Calculated properties

monoclinic Mg$_{31}$Ru$_{32}$SiP$_{32}$ (space group Cm) / GGA-PBEsol / formation energy -0.65 eV per atom
Nb2VC3 (space group C2/m) / r²SCAN / formation energy -0.56 eV per atom